Computed values

α-quartz SiO2(0001) with 9.7 F per nm², after adsorbing 1.4 HF per nm², 1.44 nm² cell by r2SCAN+rVV10 (remark: a rebuilt layer, which a real surface needn't reach) → surface-modification-induced change in vacuum level relative to the electrostatic potential at the slab center -0.19 eV
bare SrO-terminated tetragonal SrTiO3(001) after adsorption of 9.9 HF per nm², 1.21 nm² cell by r2SCAN+rVV10 (remark: a rebuilt layer, which a real surface needn't reach) → surface-modification-induced change in vacuum level relative to the electrostatic potential at the slab center 2.50 eV
m-ZrO2(001) with 7.5 bridging OH nm⁻², after F substitution of 5.6 OH nm⁻², 1.07 nm² cell by HSE06//r2SCAN+rVV10 → surface-modification-induced change in vacuum level relative to the electrostatic potential at the slab center 0.88 eV
Ge(111), with one H on each top Ge atom, after adsorbing 3.2 HCl per nm², 1.25 nm² cell by RPBE//r2SCAN+rVV10 (remark: a rebuilt layer, which a real surface needn't reach; r2SCAN+rVV10 missed its lab check on level shifts) → surface-modification-induced change in vacuum level relative to the electrostatic potential at the slab center 0.51 eV
initially bare 4H-SiC(11-20) after adsorption of 7.5 HF per nm², 1.07 nm² cell by r2SCAN+rVV10 (remark: this method missed its lab check on level shifts) → surface-modification-induced change in vacuum level relative to the electrostatic potential at the slab center 0.37 eV
HCl-treated TiO2 anatase (001) (bare before treatment, 7.0 HCl/nm² adsorbed), 1.28 nm² cell by RPBE//r2SCAN+rVV10 (remark: a rebuilt layer, which a real surface needn't reach; the starting surface has a lower form) → surface-modification-induced change in vacuum level relative to the electrostatic potential at the slab center 0.91 eV
initially clean monoclinic WO3(001) with 3.7 HCl per nm² adsorbed, 1.08 nm² cell by RPBE//r2SCAN+rVV10 → surface-modification-induced change in vacuum level relative to the electrostatic potential at the slab center 0.49 eV
initially clean rutile SnO2(110) with 4.7 O atoms per nm² each replaced by 2 F atoms, 1.29 nm² cell by RPBE//r2SCAN+rVV10 (remark: sensitive to the slab's thickness) → surface-modification-induced change in vacuum level relative to the electrostatic potential at the slab center 1.65 eV